Computed values

* single Al adatom at an Ge-substituted A-type step of Al(111), with every second edge atom replaced by Ge: RPBE (remark: the adatom is metastable, as it's lower once it enters or rearranges the surface; the added element's arrangement is assumed) energy change for attachment to the step from the lower terrace, relative to the terrace site -0.450 eV
* a single Ru adatom at a B step (with a triangular microfacet) of fcc Co(111): r2SCAN+rVV10 energy change for attachment to the step from the lower terrace, relative to the terrace site -0.765 eV
* single Ir adatom at a B-type step on Ir(111) with 50% Ag in the edge row, at every other site: DFT (PBEsol) (remark: the adatom is metastable, as it's lower once it enters or rearranges the surface; the added element's arrangement is assumed) energy change for attachment to the step from the lower terrace, relative to the terrace site -1.041 eV
* a single Ru adatom at an A step (with a square microfacet) of Ru(0001): r2SCAN+rVV10 (remark: the slab's magnetism may be an artefact) energy change for attachment to the step from the lower terrace, relative to the terrace site -1.152 eV
* single Rh adatom at an Ni-substituted A-type step of Rh(111), with every second edge atom replaced by Ni: r2SCAN+rVV10 (remark: the slab's magnetism may be an artefact; the added element's arrangement is assumed) energy change for attachment to the step from the lower terrace, relative to the terrace site -1.171 eV
* isolated Co adatom at the A-type step (square microfacet) of Cu(111): r2SCAN+rVV10 energy change for attachment to the step from the lower terrace, relative to the terrace site -0.767 eV
* Ag monomer at a close-packed step on Mo(110): RPBE energy change for attachment to the step from the lower terrace, relative to the terrace site -0.310 eV
* a single Ta adatom at a close-packed step of W(110): r2SCAN+rVV10 (remark: the slab's magnetism may be an artefact) energy change for attachment to the step from the lower terrace, relative to the terrace site -0.836 eV
* a single Cu adatom at an A step (with a square microfacet) of Ni(111): r2SCAN+rVV10 energy change for attachment to the step from the lower terrace, relative to the terrace site -0.804 eV
* isolated Cu adatom at the A-type step (square microfacet) of Pt(111): RPBE energy change for attachment to the step from the lower terrace, relative to the terrace site -0.646 eV